Calculated properties

According to binary-encounter-Bethe (BEB) theory on G0W0 levels//ωB97X-D3(BJ), gaseous TeS2 (name: tellurium disulfide) (remark: not checked against measurements) has an electron-impact ionization rate coefficient (Maxwellian electrons, kT = 2 eV) of 7.3e-16 m³/s, an electron-impact ionization rate coefficient (Maxwellian electrons, kT = 3 eV) of 5.1e-15 m³/s, an electron-impact ionization rate coefficient (Maxwellian electrons, kT = 5 eV) of 2.8e-14 m³/s and an electron-impact ionization rate coefficient (Maxwellian electrons, kT = 10 eV) of 1.2e-13 m³/s.